Simulation summary

Compound; Space group; Functional; Result; experiment
Cu₂Ga₂Al₄TeS₉; No. 1; r2SCAN; "density 3.46 g/cm³; energy above competing phases 50 meV/atom; cohesive energy 4.07 eV/atom"; -
beta-K2SO4-type thallium(I) selenate; -; r2SCAN; "density 6.93 g/cm³; energy above competing phases -54 meV/atom; cohesive energy 3.47 eV/atom"; density = 6.875 g/cm³
Ca₇Mg₁₆BeF₄₈; No. 8; r²SCAN0; computed band gap 9.82 eV; -
LaIr₂Ge₂ (104); No. 129; r2SCAN; surface energy 1.45 J/m²; -